formula; case; method; shortest Sn-Ru distance [Å]; shortest Sn-Al distance [Å]; Bader charge of the Sn solute [e]; expansion normal to the boundary, relative to the clean one [Å]
Sn on the Al site at the Σ3 (111)[1-10] symmetric tilt grain boundary of CsCl-type RuAl; solute coverage 3.24 atoms/nm²; r²SCAN; 2.74; 3.19; 0.58; 0.15